Simulation summary

Within M06-SX, LaYV₂O₈ [I4̄m2, #119] is found to have a theoretical energy band gap of 5.22 eV. antiperovskite Sr₃SnO was studied in MS-PBEl, where its theoretical energy band gap equals 0.00 eV.